Computed values

Crystal; Space group; Case; Method; Remark; Result
single oxygen vacancy near the interface between (100)-oriented orthorhombic Hf0.5Zr0.5O2 and the amorphous Al2O3 beneath it; -; 0.1 Å into the orthorhombic Hf0.5Zr0.5O2 from interface 2, at a site bonded to 1 Al + 1 Hf + 1 Zr; HSE06; "one site in one model; this method missed its lab check; includes rebonding"; total mass-weighted displacement, +2/0 11.3 amu^½ Å
(101)-oriented α-cristobalite SiO2 with a single-silanol surface concentration of 4.9 × 10¹⁴ cm⁻²; -; Ga atom (bonded to 3 Br, and to O of the surface) of intact adsorbed GaBr3, coverage 0.61 per nm²; HSE06 ΔSCF on r2SCAN+rVV10 geometries; not checked against measurements; Ga 2p3/2 BE shift from Ga with 3 bonded Br neighbors in GaBr3 vapor -1.37 eV
polar o-HfO2 with 6.25% of the cations replaced by Er and 1.56% of the O sites left vacant as compensation; -; (111) film at +2% biaxial strain, one quasi-random Hf30Er2O63 cell, uniform polarization reversal through the tetragonal structure; r2SCAN+rVV10; "not checked against measurements; the tetragonal structure is distorted"; "activation barrier for ferroelectric switching 46.8 meV per formula unit; energy offset of the reversed-polarization state from the starting state, without dopant migration 12.4 meV per formula unit; spontaneous polarisation along c, taken as half the switched charge 44.1 μC/cm²; spontaneous polarization Ps perpendicular to the film plane 25.1 μC/cm²"
layered hexagonal AlN co-doped with 8.33 cat% Zn and 8.33 cat% Hf, held flat; -; clamped to the wurtzite phase's (0001) plane at +1% biaxial strain, one quasi-random Al40Zn4Hf4N48 cell; r²SCAN; not checked against measurements; relative energy with respect to the wurtzite film 296.8 meV per formula unit
the gas-phase dissociative electron attachment e⁻ + BCl2(NC4H8) → BCl2⁻ + NC4H8; -; ligand: pyrrolidino; B2GP-PLYP-D3(BJ)//ωB97X-D3(BJ); not checked against measurements; thermodynamic threshold energy at 0 K 4.17 eV
beta-Ga2O3; -; Ti_{Ga}-V_{Ga}, charge +1, spin 1/2, on the Ga site with 4 O at a mean 1.84 Å and the Ga site with 4 O at a mean 1.84 Å, about C2 symmetry, nucleus: Ga with 6 O at 1.91 to 2.09 Å, 4.48 Å from the atom with the most spin, mean of 2 alike; HSE06; "the ground state is unsure; may be spin-contaminated"; "nuclear quadrupole coupling constant (NQCC) of gallium-69 -14.1 MHz; electric field gradient asymmetry parameter 0.50; integrated spin magnetization in the atom's Voronoi volume 0.003 electrons; s contribution to the site's PAW-sphere spin magnetisation 0.002 electrons; p-orbital spin population in the atom's PAW sphere 0.003 electrons"
rock salt GaN with Mg on 25% of the cation sites and Mo on 8.33% of the cation sites; -; stress-free, one quasi-random Ga32Mg12Mo4N48 cell; r2SCAN+rVV10; not checked against measurements; lattice constant a 4.264 Å
intergranular diffusion of N in fcc Ir along the (321)[-111] symmetric tilt CSL boundary (Σ7); -; -; GGA-PBEsol; the same calculation in r2SCAN missed its lab check; "Em of interstitial N along [-111] 0.90 eV; Em of interstitial N along [1-45] 1.14 eV"
In-Ga-O in the amorphous phase (In:Ga at. ratio 1:5); -; "O atom (bonded to 3 Ga; 2.95 Å from the defect) at an O vacancy (charge 0; the missing O was bonded to 3 Ga; nearest metals Ga at 1.4 Å, Ga at 1.8 Å, Ga at 2.2 Å, Ga at 3.4 Å and Ga at 3.4 Å)"; r²SCAN; "not checked against measurements; a learned potential made the glass; with the core hole its sign may differ"; "initial-state O 1s binding energy relative to the average for oxygen in the defect-free film -0.02 eV; initial-state O 1s core-level binding energy shift relative to the same atom in the defect-free structure -0.09 eV"
bixbyite In2O3; -; N_{O}-Zn_{In}, charge +1, spin 1/2, on the In site with 6 O at a mean 2.19 Å, about C1 symmetry, nucleus: In with 5 O at 2.12 to 2.24 Å and 1 N at 2.29 Å, 2.29 Å from the atom with the most spin; HSE06; the sign means little, as η is near 1; "CQ(¹¹⁵In) -111 MHz; electric field gradient asymmetry parameter 0.98"
InGaZnO4 (R3m) with Tl on 11.1% of the Zn sites (1.4×10²¹ cm⁻³); -; crystal with Ga and Zn in separate layers, periodic array of neutral dopants, at the undoped r2SCAN lattice, no spin-orbit coupling; HSE06 on r2SCAN geometries; "not checked against measurements; unreliable, as the coarse k-mesh may polarize the carriers falsely"; "total spin moment per impurity 0.42 Bohr magnetons; magnetisation projected onto the Tl atom 0.10 Bohr magnetons; mag. moment on the atoms bonded to Tl 0.12 Bohr magnetons"
transition state for N penetration into the Ru(10-11) surface; -; 1.5 N atoms/nm², between its most stable site on the surface and that up to 2.15 Å deep; rev-vdW-DF2; -; "ν⊥(N) (lower of two modes perpendicular to the path, fixed host) 442 cm⁻¹; higher frequency of the two N modes orthogonal to the reaction coordinate in a rigid host 757 cm⁻¹"
gaseous CO2; -; name: carbon dioxide; binary-encounter-Bethe (BEB) theory on G0W0 levels//ωB97X-D3(BJ); not checked against measurements; electron energy at the ionization cross section maximum 102 eV
In-Ga-Zn oxide (amorphous, 2:1:3 metal atomic ratio); -; "O atom (bonded to 1 In, 1 Ga and 1 Zn; 3.72 Å from the defect) at an O vacancy holding one H (charge -1; as H on metal; the missing O was bonded to 2 In and 1 Ga; nearest metals Ga at 2.0 Å, In at 2.4 Å, In at 2.4 Å, Zn at 3.1 Å and Ga at 3.1 Å)"; r²SCAN; "not checked against measurements; a learned potential made the glass; it may ionize in a larger cell; metals trap two of the electrons, and in HSE06 such forms are almost never as stable as charge +1; includes a lasting rearrangement of the glass; without the cell's charged background, about 0.2 eV higher per unit of positive charge; with the core hole its sign may differ"; "initial-state O 1s binding energy relative to the average for oxygen in the defect-free film -0.19 eV; initial-state O 1s core-level binding energy shift relative to the same atom in the defect-free structure -0.11 eV"
the aqueous cleavage of the Si-H bond of SiF3-H by OH⁻ with N(CH3)4⁺; -; 3 further explicit waters, etchant at 1 mol/L, its parts already together, associative path; ωB97M-V/C-PCM//B3LYP-D4; this method missed its lab check; "ΔG of the first intermediate (adduct) vs. separated reactants at 25 °C -96.7 kJ/mol; free energy of intermediate 2 (an adduct) with respect to the isolated reactants at 25 °C -60.2 kJ/mol; Gibbs energy of the third transition state relative to the separated reactants (Si-H breaks and 3 H transfers, 25 °C) 13.5 kJ/mol; Gibbs energy ΔG of the post-reactive complex relative to the reactants at infinite separation (25 °C) -173.8 kJ/mol"
adsorbate-free amorphous InGaZnO4; -; band of the antisymmetric C-H stretch of CH3 bonded to Al (4 modes per cell) at the reacting site before the step AlMe2* → AlMe* + Me* (earlier: AlMe3 monomer dissociates at its bond to Me), 1.2 nm² cell; r2SCAN+rVV10; one small patch, and a learned potential made the glass; "average interatomic distance in the bonds that stretch 1.098 Å; Cartesian IFC between the bonded atoms in the bond direction 29.3 eV/Å²"
In-Ga-Zn oxide (amorphous, 1:2:1 metal atomic ratio); -; "Ga atom (bonded to 5 O; 3.72 Å from the defect) at an O vacancy holding one H (charge -1; as H on metal; the missing O was bonded to 2 Ga and 1 Zn; nearest metals Ga at 1.4 Å, Ga at 2.1 Å, Zn at 2.6 Å, Ga at 2.9 Å and Ga at 3.1 Å)"; LAK on r2SCAN geometries; "such values missed their lab check; a learned potential made the glass; it may ionize in a larger cell; metals trap two of the electrons, and in HSE06 such forms are almost never as stable as charge +1; the sign means little, as η is near 1"; ⁷¹Ga QCC (C_Q) -8.5 MHz
ordered Ga0.75Al0.25P; #215; Pt_{i}, an ordered alloy; r2SCAN with HSE06 band edges; "a lower state may be missing; spin-orbit coupling matters here, and is left out; less sure for a partly filled d or f shell; a charge may not be stable"; "trap level Et − Ev (+/2+) 0.02 eV; trap depth Ec − Et (+/2+) 2.27 eV"
H-terminated Si0.5Ge0.5(100)-(2×1) (one H per dimer atom); -; "C atom (in C5H5Mg; bonded to H, 2 C and Mg; one of 5 alike) of the adsorbed product of the step Si-H* + MgCp2 → Si-Mg(C5H5)* + CpH, coverage 0.82 per nm²"; HSE06 ΔSCF on r2SCAN+rVV10 geometries; "its lab check passed, but had no case like this; one random arrangement of the alloy; the product may have lower forms"; C 1s binding energy (referenced to the vacuum level of the adsorbate-free surface, calibrated to one measured line) 289.49 eV
molybdenum phosphide MoP; #187; Si dissolved, rich limits set by the pure elements or spontaneous vacancies, ignoring other compounds; RPBE on r2SCAN geometries; the same calculation in r2SCAN missed its lab check; "equilibrium Ea for P-vacancy-assisted diffusion from the ground-state site, Mo-rich 3.38 eV; P-rich equilibrium activation enthalpy of diffusion via V_P, with its most stable site as the zero of energy 4.64 eV"
intermetallic ScAl; #221; vacancy-mediated potassium diffusion, on Al's site, paired with a vacancy of Al; optB86b-vdW on r2SCAN geometries; "the same calculation in r2SCAN missed its lab check; the whole cell distorts, so it may depend on the cell's size"; Ea for diffusion at constant cv 2.12 eV
titanium silicide TiSi; #62; (011)-oriented surface, FeB-type structure, axes b < c < a, 17.6 Å slab, relaxed in the 1×1 cell, cut between atomic planes 0.62 Å apart, with Si outermost on both sides; r²SCAN; r2SCAN probably overstates the clean faces' magnetism; WF 4.60 eV
Si–H bond cleavage in SiH2(OH)-H by H2O in aqueous solution; -; 3 further explicit waters, in pure water, associative path; ωB97M-V/SMD//B3LYP-D4; this method missed its lab check; "ΔEel(separated reactants → reactant complex) -21.4 kJ/mol; electronic energy change from the isolated reactants to the first TS (silicon–oxygen bond formation and 2 hydrogen transfers) 50.2 kJ/mol; relative electronic energy of the adduct intermediate (separated reactants set to zero) 49.5 kJ/mol; Eel(TS2, Si–H breaking and H transfer) − Eel(separated reactants) 64.6 kJ/mol; electronic energy ΔE of the product complex referenced to the free reactants -89.7 kJ/mol"
Zr2Al2O7 glass; -; reaction Zr-O + H2 → Zr-H + H-O of one molecule with one Zr-O bond, at one 2 Å bond picked for a low product, with the attacked Zr bonded to 6 O, and the leaving O to 3 Zr at angles of 103° and 126° to the bond; PBE0-D3(BJ) on r2SCAN+rVV10 geometries; "barely checked against measurements; a learned potential made the glass; other bonds change too; probably about 0.2 eV too low, to judge by coupled cluster on molecules; the search is unsure in glasses with a metal; includes the molecule's move from another atom, where it may react more easily; the attacked bond doesn't fully break"; ΔE‡ relative to the molecule's lowest minimum beside the bond 0.63 eV